crystal & system & method & remark & result \\
\hline
gaseous (COF)2 & name: oxalyl fluoride & binary-encounter-Bethe (BEB) theory on Hartree-Fock orbitals with an ωB97M-V threshold & not checked against measurements & Maxwellian-averaged ionization rate coefficient at an electron temperature of 2 eV 2e-17 m³/s; Maxwellian-averaged ionization rate coefficient at an electron temperature of 3 eV 2.8e-16 m³/s; Maxwellian-averaged ionization rate coefficient at an electron temperature of 5 eV 3.1e-15 m³/s; Maxwellian-averaged ionization rate coefficient at an electron temperature of 10 eV 2.6e-14 m³/s \\
B-doped wurtzite AlN with B on 2.08% of cation sites & stress-free, one Al47BN48 SQS, homogeneous ferroelectric reversal along the path through the layered-hexagonal nonpolar reference & DFT (LDA) & - & Ps = ΔP/2 along the c axis 137.0 μC cm⁻² \\
substitutional Cl at the O site in amorphous InGaZnO4 quenched at 270 K/ps & O site, d(Ga–O) = 1.82, 1.84 Å and d(In–O) = 2.31 Å in the defect-free cell & HISS & a learned potential made the glass; not checked against measurements; one site in one model; may include the glass's own relaxation; includes a lasting rearrangement of the glass & transition level ε(1+/1-) measured down from the CBM 0.17 eV \\
pristine p(2×2)-reconstructed Si(100) with buckled dimers & surface Si atom (bonded to 3 Si, and to B of the adsorbate; 0.2 Å below the adsorbate-free surface's top heavy atom) beside intact adsorbed BCl3, at a coverage of 0.85/nm² & HSE06 ΔSCF on r2SCAN+rVV10 geometries & its lab check passed, but had no case like this; at best metastable, as a reacted form is lower & Si 2p3/2 BE (vs. E_vac of the adsorbate-free surface, one-point calibration to experiment) 104.07 eV; Si 2p3/2 binding energy shift relative to the substrate peak -0.23 eV \\